wurtzite zinc oxide (P6<sub>3</sub>mc), Ga on the Zn site complexed with a Zn-site vacancy, charge 0, spin 1/2, about C1 symmetry, nucleus: Zn with 4 O at 1.97 to 1.98 Å, 3.55 Å from the atom with the most spin | HSE06 (remark: the isotropic part lacks core polarization) | a<sub>iso</sub>(⁶⁷Zn): -1.78 MHz | Zn-67 anisotropic HFCC A<sub>dip</sub> (A∥ = A<sub>iso</sub> + 2A_dip): -0.10 MHz
IGZO (P2/m), Zn on the Ga site complexed with Zn on the Ga site, Ga and Zn ordered in rows, charge +1, spin 3/2, about Cs symmetry, nucleus: Zn with 5 O at 1.96 to 2.07 Å, part of the defect, 2.0 Å from the atom with the most spin | HSE06 (remark: the isotropic part lacks core polarization) | a<sub>iso</sub>(⁶⁷Zn): -12.9 MHz | Zn-67 anisotropic HFCC A<sub>dip</sub> (A∥ = A<sub>iso</sub> + 2A_dip): 0.26 MHz